DFT results

Task: estimate the DFT-r2SCAN result for the Ni impurity in a Σ3 [1-10](112) symmetric tilt boundary of FCC Al (1.28 solute atoms per nm²) (remark: this method missed its lab check).
Answer: minimum segregation energy over all sites, relative to the most stable bulk Al site (negative if bound) -0.65 eV